Cu<sub>2</sub>Zr<sub>7</sub>O<sub>16</sub> (Fddd) / r2SCAN / calculated direct gap E<sub>g</sub>^dir: 1.57 eV
K<sub>2</sub>ZnSiSe<sub>4</sub> (I-42m) / HSE06 / calculated direct gap E<sub>g</sub>^dir: 3.49 eV
NaCuMgTe<sub>2</sub> (P3m1) / r2SCAN / calculated direct gap E<sub>g</sub>^dir: 1.34 eV
HgTiO3 (R3c) / HSE06 / calculated direct gap E<sub>g</sub>^dir: 2.82 eV
NaNbN<sub>2</sub> (Pna2<sub>1</sub>) / HSE06 / calculated direct gap E<sub>g</sub>^dir: 3.57 eV
perovskite calcium hafnate / PBE0 / calculated direct gap E<sub>g</sub>^dir: 6.91 eV / mass per unit volume: 6.96 g/cm^3 / energy above the lowest-energy combination of other phases: -34 meV/atom
indium(III) oxide (P-3) / HSE06 / calculated direct gap E<sub>g</sub>^dir: 2.48 eV [experiment: In2O3 (cubic, Ia-3): band gap 2.8 eV (direct)]
ZrMoO5 (C2/c) / HSE06 / calculated direct gap E<sub>g</sub>^dir: 3.62 eV
TlBi<sub>3</sub>In<sub>7</sub>SbS<sub>18</sub> (Pm) / HSE06+D3 / calculated direct gap E<sub>g</sub>^dir: 0.77 eV / energy above the lowest-energy combination of other phases: 42 meV/atom
chalcopyrite BeSiAs2 (I-42d) / HSE06 / calculated direct gap E<sub>g</sub>^dir: 1.65 eV / calculated band gap with SOC: 1.54 eV / mass per unit volume: 4.12 g/cm^3 / energy above the lowest-energy combination of other phases: -111 meV/atom
GaAl<sub>4</sub>As<sub>5</sub> (Cmc2<sub>1</sub>) / HSE06 / calculated direct gap E<sub>g</sub>^dir: 2.37 eV / calculated band gap with SOC: 1.95 eV
Li<sub>2</sub>TiN<sub>2</sub> (P4<sub>2</sub>/nmc) / HSE06 / calculated direct gap E<sub>g</sub>^dir: 3.62 eV